Calculated properties

## lone Mo adatom on the Bi-alloyed W(110) surface, with Bi in 25% of top-layer sites
r²SCAN+rVV10 results
remark: the adatom is metastable, as it's lower once it enters or rearranges the surface; the added element's arrangement is assumed
energy change on exchange with a surface atom: -3.129 eV

## the gas-phase protolysis AlH(CH3)2 + H2O2 → Al(CH3)2(OOH) + H2
r²SCAN-D4//ωB97X-D3(BJ) results
remark: the same calculation in ωB97M-V missed its lab check on activation energies
activation enthalpy at 298 K (from separated reactants, singlet path): -45.4 kJ/mol

## amorphous 1:3:6 indium-gallium-zinc oxide, H atom (neighbours Ga at 1.60 Å (which has 3 O), Zn at 2.22 Å (4 O); nearest O at 2.63 and 2.79 Å) at an O vacancy holding one H (charge +1; as H on metal; the missing O was bonded to 1 Ga and 3 Zn; nearest metals Ga at 1.7 Å, Zn at 2.1 Å, Zn at 2.4 Å, Zn at 2.8 Å and Zn at 3.3 Å)
LAK on r²SCAN geometries results
remark: such values missed their lab check, which had only other elements; a learned potential made the glass
quadrupole coupling C_Q of ²H: 0.066 MHz
field-gradient asymmetry η: 0.09

## Si in Fd-3m, V on Si's site at the Lomer edge dislocation, Burgers vector 1/2⟨110⟩, line along ⟨110⟩, glide plane (001), core structure: 5/7 ring, one defect per 15.4 Å of line
DFT (r2SCAN) results
remark: the crystal between the cell's cores is strongly sheared
distance from V to its nearest atom (in the bulk, charge -1): 2.43 Å
Löwdin charge of V (in the bulk, charge -1): 0.72 e
Hirshfeld moment of V (in the bulk, charge -1): 1.90 μB

## GaN, Ge-for-N substitution (GeN), M<sub>tot</sub> = 1 μ_B at q = 0, M<sub>tot</sub> = 0 μ_B at q = -1
HISS + one-dimensional multiphonon theory with HSE06 coupling results
remark: from an extrapolated curve; other routes probably dominate; such values missed their lab check badly, and real capture can be far faster
direct multiphonon capture cross-section at 300 K (hole capture at charge -1): 2.4e-22 cm²

## amorphous HfO2 on amorphous SiO2, O atom (bonded to 3 Hf at 2.07 to 2.31 Å and 1 Ti at 2.67 Å; bonded to the added Ti; 1.6 Å into the amorphous HfO2 from the interface) at Ti on Hf's site (charge -4; spin moment 2 μB; at the interface) in a stack
hybrid DFT (HSE06) results
remark: one small model of the interface; includes a wider rearrangement of the stack; atoms move off their sites
intrinsic-atomic-orbital (IAO) charge of O (ground state): -0.85 e

## gas-phase silylation Ir(acac)(CO)2 + SiH2Cl2 → Ir(SiHCl2)(CO)2 + Hacac, Hacac: acetylacetone (enol), acac: acetylacetonate
ωB97X-D3(BJ) results
transition-state entropy at 298 K and 1 bar (relative to the separated reactants, singlet path, step 1 of 2): -171.3 J/(mol K)
zero-point contribution to the transition-state enthalpy (relative to the separated reactants, singlet path, step 1 of 2): 0.4 kJ/mol

## substrate-free HfO<sub>2</sub> film with a thickness of 6 cation layers, cut parallel to the (001) plane of the polar Pca21 crystal, polar axis [001], 2 × (O → NH) per side per 26 Å², surfaces named by the polarization before relaxation
PBEsol on r²SCAN+rVV10 geometries results
remark: not checked against measurements
energy of the crystal that it was cut from relative to the bulk monoclinic (P21/c) phase: 60.0 meV per cation

## the reaction Mo(NH3)Br* → Mo(NH2)Br* + H* on Mo/N-terminated β-Mo2N(001)
harmonic transition-state theory on optB88-vdW//rev-vdW-DF2 results
remark: the same calculation in rev-vdW-DF2 missed its lab check on barriers
log10 of the forward rate constant in s⁻¹ (200 °C): 5.8
log10 of the forward rate constant in s⁻¹ (300 °C): 6.8
log10 of the forward rate constant in s⁻¹ (400 °C): 7.5

## amorphous 3:1:2 indium-gallium-zinc oxide, In atom (with a share of the trapped electrons; neighbours O at 2.16, 2.20, 2.30 and 2.37 Å; nearest metal In at 2.81 Å; 4.07 Å from the defect) at interstitial H (charge -1; as a hydroxyl; nearest metals In at 2.6 Å, In at 2.7 Å, In at 3.0 Å, In at 3.0 Å and In at 3.1 Å)
r²SCAN ΔSCF results
remark: not checked against measurements; a learned potential made the glass; the structure isn't a minimum in HSE06; it may ionize in a larger cell; metals trap two of the electrons, and in HSE06 such forms are almost never as stable as charge +1; includes a lasting rearrangement of the glass; without the cell's charged background, about 0.2 eV higher per unit of positive charge
core-level In 3d binding-energy shift (relative to its element's mean in the defect-free film): -0.45 eV

## vapor-phase elimination of atomic F from ZrH<sub>2</sub>F to give ZrH<sub>2</sub>
ωB97M-V//ωB97X-D3(BJ) results
remark: not checked against measurements
bond dissociation energy at 0 K: 6.93 eV

## F-43m SiGe host with tin incorporated at 0.926% of the silicon lattice positions (2.2×10²⁰ cm⁻³), chemically ordered alloy, periodic neutral impurities, r2SCAN lattice of the undoped host, spin-orbit coupling neglected
DFT (r2SCAN) results
remark: not checked against measurements
dopant scattering potential for electrons (rms matrix element times cell volume, between states 0.38 Å⁻¹ apart and 0.00 eV from the band edge): 24 eV Å³